First-principles data

| crystal | symmetry | case | method | remark | result |
|---|---|---|---|---|---|
| L10 RhV | - | - | M11-L | - | electronic density of states near the Fermi level (within about 0.2 eV) 1.125 states/eV per atom; average band velocity magnitude at E_F 4.283 10⁵ m/s |
| tetragonal PdMn | P4/mmm | +2% (001) biaxial strain | PBEsol+SOC | not the ground state; doubtful: the k-mesh, or the interpolation on it, may be too coarse | electronic density of states near the Fermi level (within about 0.2 eV) 0.514 states/eV per atom |
| tetragonal CdHf | P4/nmm | at the lattice parameters of HfAg | PBEsol | - | electronic density of states near the Fermi level (within about 0.2 eV) 0.700 states/eV per atom; average band velocity magnitude at E_F 3.972 10⁵ m/s; second-order elastic constant C11 130.2 GPa; second-order elastic constant C12 173.8 GPa; second-order elastic constant C13 173.2 GPa; second-order elastic constant C33 114.8 GPa |
| PSb2Te4 | R-3m | - | rev-vdW-DF2 | - | electronic density of states near the Fermi level (within about 0.2 eV) 0.558 states/eV per atom |
| cubic CrV6Ge | Pm-3 | under 9 GPa | r2SCAN-L | - | electronic density of states near the Fermi level (within about 0.2 eV) 0.795 states/eV per atom |
| cubic Co5Ti | F-43m | +2.25% biaxial strain in (001), no Poisson relaxation | r²SCAN | doubtful | electronic density of states near the Fermi level (within about 0.2 eV) 1.103 states/eV per atom; spin polarisation near the Fermi level -54.32 %; maximum site-projected spin moment 1.954 μB; orbital part of the moment on the most strongly magnetic element 0.076 μB; strain energy per atom 13.44 meV atom⁻¹; avg. in-plane stress (+ = tension) 7.521 GPa |
| orthorhombic CeSi | Pnma | - | rMS-RPBEl | - | electronic density of states near the Fermi level (within about 0.2 eV) 2.227 states/eV per atom; spin polarisation near the Fermi level 55.60 %; maximum site-projected spin moment 0.722 μB |
| trigonal NiAuAgSb | P3m1 | - | rev-vdW-DF2 | - | electronic density of states near the Fermi level (within about 0.2 eV) 0.413 states/eV per atom; average band velocity magnitude at E_F 6.596 10⁵ m/s |
| tetragonal Au2Hf | I4/mmm | - | LAK | - | electronic density of states near the Fermi level (within about 0.2 eV) 0.529 states/eV per atom; average band velocity magnitude at E_F 3.567 10⁵ m/s |
| B19 PtNb | - | - | HSEsol | - | electronic density of states near the Fermi level (within about 0.2 eV) 0.537 states/eV per atom; average band velocity magnitude at E_F 7.151 10⁵ m/s |
| hexagonal SnPd | P6/mmm | - | PBEsol | doubtful | electronic density of states near the Fermi level (within about 0.2 eV) 0.558 states/eV per atom |
| monoclinic Se | C2/m | - | r2SCAN+D3(BJ) | doubtful | electronic density of states near the Fermi level (within about 0.2 eV) 0.110 states/eV per atom |
| tetragonal Ni8Si | I4/mmm | - | PBEsol+SOC | - | electronic density of states near the Fermi level (within about 0.2 eV) 1.262 states/eV per atom; maximum site-projected spin moment 0.331 μB; largest orbital moment magnitude on any atom 0.022 μB |
| trigonal Ge2Ga2Te5 | P-3m1 | - | LDA | - | electronic density of states near the Fermi level (within about 0.2 eV) 0.356 states/eV per atom |
| rhombohedral Al4CuTi2 | R-3m | at the lattice parameters of Pt2CuAl4 | LDA | - | electronic density of states near the Fermi level (within about 0.2 eV) 0.553 states/eV per atom |
| tetragonal RuTi2Si2 | P4/mbm | uniaxially strained by -2.4% along [100] | r²SCAN | - | electronic density of states near the Fermi level (within about 0.2 eV) 0.511 states/eV per atom; strain energy per atom 6.382 meV atom⁻¹; longitudinal stress in uniaxial tension (+) or compression (−) -5.578 GPa |
| L10 IrV | P4/mmm | - | mTASK | - | electronic density of states near the Fermi level (within about 0.2 eV) 0.974 states/eV per atom; average band velocity magnitude at E_F 4.880 10⁵ m/s |
| HfTa2NbC3 | R3m | - | r²SCAN | - | electronic density of states near the Fermi level (within about 0.2 eV) 0.649 states/eV per atom |
| tetragonal GaIr4La2Si3 | P-4m2 | - | HSE06 | - | electronic density of states near the Fermi level (within about 0.2 eV) 0.482 states/eV per atom |
| tetragonal InPd2Hf | P4/mmm | uniaxially strained by +1.5% along [100] | r2SCAN+SOC | - | electronic density of states near the Fermi level (within about 0.2 eV) 0.462 states/eV per atom; average band velocity magnitude at E_F 4.374 10⁵ m/s; strain energy per atom 1.057 meV atom⁻¹; longitudinal stress in uniaxial tension (+) or compression (−) 1.193 GPa |
| rhombohedral Sn2CoFe4 | R-3m | - | PBEsol+SOC | - | electronic density of states near the Fermi level (within about 0.2 eV) 0.635 states/eV per atom; maximum site-projected spin moment 2.578 μB; largest orbital moment magnitude on any atom 0.066 μB |
| hexagonal RuZrTi2N4 | P-6m2 | under 6 GPa | PBEsol | - | electronic density of states near the Fermi level (within about 0.2 eV) 0.637 states/eV per atom |
| tetragonal CrCa2O4 | I4/mmm | - | OFR2 | - | electronic density of states near the Fermi level (within about 0.2 eV) 0.360 states/eV per atom; spin polarisation near the Fermi level 99.45 %; maximum site-projected spin moment 1.833 μB |
| tetragonal BaSbTe2F | P4/mmm | - | LDA | - | electronic density of states near the Fermi level (within about 0.2 eV) 0.047 states/eV per atom |